crystal & symmetry & method & formation energy [eV/atom] \\
\hline
monoclinic CsTaMoO6 & Cc, No. 9 & r²SCAN & -2.62 \\
tetragonal BaNi2P2 & I4/mmm, No. 139 & GGA-PBEsol & -0.86 \\
orthorhombic NiSi4P3 & Pmm2, No. 25 & r²SCAN & -0.21 \\
rhombohedral Pb2ZrTiO6 & R3m, No. 160 & HSE & -2.44 \\
cubic Li2HgAl & F-43m, No. 216 & r²SCAN & -0.32 \\
YIr3GaSi & Pmma & r²SCAN & -0.85 \\
monoclinic K2LiCaAu & P2_1/m, No. 11 & r²SCAN & -0.35 \\
tetragonal CeIr3As & P4mm, No. 99 & GGA-PBE & -0.59 \\